DFT results

- wurtzite GaN with Ca on 16.7% of the cation sites and Si on 16.7% of the cation sites, (0001) film at +2% biaxial strain, one quasi-random Ga32Ca8Si8N48 cell: r2SCAN+rVV10 density (ρ) 4.935 g/cm^3, effective polar optical phonon frequency in the plane normal to c 477 1/cm, effective IR-active phonon frequency for E ∥ c 475 1/cm
- diamond cubic Si (space group Fd-3m), complex of a substitutional B dopant and a Na interstitial defect, charge 0, atom: B with 4 Si at 2.07 to 2.18 Å and 1 Na at 2.36 Å, part of the defect: HSE06 ΔSCF on r2SCAN geometries (remark: such values missed their lab check, which had only other elements; one k-point can split like atoms by about 0.3 eV) ΔE$_{B}$(B 1s) relative to B_Si (q = -1) 0.71 eV
- zinc-blende SiGe (space group F-43m), P on Ge's site next to a vacancy of Si, an ordered alloy, charge -1, spin 1, about C3v symmetry, nucleus: Si with 4 Ge at 2.40 to 2.43 Å, 2.43 Å from the atom with the most spin, mean of 6 alike: r2SCAN on HSE06 geometries (remark: the ground state is unsure; the isotropic part lacks core polarization) ²⁹Si Fermi contact term -18.5 MHz, anisotropic HF interaction constant b for ²⁹Si (defined by A∥ = a + 2b) -3.16 MHz
- Ta (space group Im-3m), in hydrostatic tension: RPBE (remark: past the first instability in r2SCAN) hydrostatic stress σ$_{h}$ (tension positive) at 20% average linear strain 33.8 GPa, hydrostatic stress σ$_{h}$ (tension positive) at 22% average linear strain 33.0 GPa
- ZrHfO$_{4}$ (space group Pc), H interstitial defect, spin state with total moment 0 μB for defect charge +1 and 1 μB for defect charge 0: HISS (remark: one charge is never the lowest (negative U)) mass-weighted lattice relaxation ΔQ between the +1 and 0 charge states 1.84 amu^½ Å, largest single-atom relaxation between charge states +1 and 0 0.38 Å
- decomposition CNH$_{2}$* → CNH* + H* over Si-terminated PtSi(011), indexed with b < a < c: harmonic transition-state theory on RPBE//rev-vdW-DF2 (remark: the surface itself rearranges) lg(k$_{fwd}$/s⁻¹) at 200 °C 5.8, lg(k$_{fwd}$/s⁻¹) at 300 °C 7.1, lg(k$_{fwd}$/s⁻¹) at 400 °C 8.1
- bond cleavage in CH$_{3}$C(CH)CH* yielding CH$_{3}$C(C)CH* + H* on ε-TaN(10-11) terminated by N atoms: harmonic transition-state theory on RPBE//rev-vdW-DF2 (remark: the barrier may be far too high, as the path may not begin at the reactant's lowest pose) lg(k$_{fwd}$/s⁻¹) at 200 °C 3.5, lg(k$_{fwd}$/s⁻¹) at 300 °C 5.1, lg(k$_{fwd}$/s⁻¹) at 400 °C 6.2, log10 of the site-normalized backward rate constant in s⁻¹ at unit coverages, 300 °C 3.7
- RuF2Cl⁻ + Cl dissociation channel of electron attachment to an isolated RuF2Cl2 molecule: ωB97M-V//ωB97X-D3(BJ) (remark: not checked against measurements; a ground state's spin is unsure) thermochemical threshold E$_{th}$(0 K) -1.12 eV
- amorphous InGaZnO4, H atom (neighbours Zn at 1.76 Å (which has 4 O); nearest O at 2.40 and 2.43 Å) with the most spin in its sphere at interstitial H (charge 0; as H on metal; nearest metals Zn at 1.8 Å, Zn at 2.4 Å, Ga at 2.4 Å, In at 2.5 Å and In at 2.9 Å): HSE06 on r2SCAN geometries (remark: a learned potential made the glass; this form is never the stable one in HSE06) A$_{iso}$(¹H) 1011 MHz, ¹H A-tensor principal value (smallest by absolute value) 1009 MHz, intermediate-magnitude principal value of the ¹H hyperfine tensor 1012 MHz, principal value of A(¹H) with the largest magnitude 1012 MHz
- alpha-Al2O3 (space group R-3c), Pt on Al's site, charge +1, atom: Al with 6 O at 1.82 to 2.06 Å, 2.7 Å from the defect: r²SCAN ground-state Bader charge of Al 2.51 e, Al Bader charge variation ΔQ with respect to the perfect lattice 0.00 e
- reaction WO$_{2}$(OH)$_{2}$⁺(g) → WO$_{2}$(OH)(g) + OH⁺(g): ωB97M-V//ωB97X-D3(BJ) (remark: not checked against measurements) energy of dissociation at 0 K 7.39 eV
- dissociation of rearranged OCH$_{3}$⁺ into HCHO and H⁺ in the gas phase, parent molecule: methoxy radical: ωB97M-V//ωB97X-D3(BJ) (remark: not checked against measurements) energy of dissociation at 0 K 7.22 eV
- Cu (space group Fm-3m), cleavage through a sheet of interstitial B in the (111) plane, 4.52 B atoms/nm² (1 per 4 primitive surface cells), charge-neutral supercell, cleaved between atomic layers 2.06 Å apart: r²SCAN traction at a rigid opening displacement of 2.2 Å 4.46 GPa
- Hf$_{0.5}$Zr$_{0.5}$O$_{2}$ (polar orthorhombic Pca2₁) doped with Mg on 3.12% of the cation sublattice and charge-balanced by vacancies on 1.56% of O sites, in-plane lattice fixed to the polar phase's (111) plane at +1% biaxial strain, most stable orientation of this phase, one Zr$_{16}$Hf$_{15}$MgO$_{63}$ special quasirandom structure: HSE06 on r2SCAN+rVV10 geometries (remark: not checked against measurements) calculated E$_{gap}$ (counting any defect levels) 5.24 eV
- Rh$_{3}$Hf (space group Pm-3m): r²SCAN length of lattice vector a 3.916 Å [experimental value: a = 3.911 Å (Cu3Au type)]
- m-phase HfO$_{2}$(001) on an amorphous SiO$_{2}$ layer, O atom (bonded to 1 H at 0.97 Å and 2 Hf at 2.19 Å; bonded to the added H; 0.7 Å into the monoclinic HfO2 from the interface) at an O vacancy with added 2 H (charge +4; 1.6 Å into the monoclinic HfO2 from the interface) in a stack: PBEsol ΔSCF on HSE06 geometries (remark: atoms' shifts narrowly missed their lab check; one small model of the interface; the passivant doesn't stay bonded at the defect) defect-induced shift in the O 1s binding energy of the same atom 3.34 eV, initial-state part of the defect-induced O 1s BE shift (same atom, with vs. without the defect) 2.60 eV, contribution of final-state screening to the oxygen 1s XPS shift compared with the same atom without the defect 0.74 eV